{"compound": "La3LuAl4O12", "space_group": "Im-3m", "method": "r2SCAN+rVV10", "remark": "doubtful: it includes the strain energy of another functional's geometry", "ΔE_mix vs. Pm-3m LaAlO3 and Pm-3m LuAlO3 [meV atom⁻¹]": 6.047}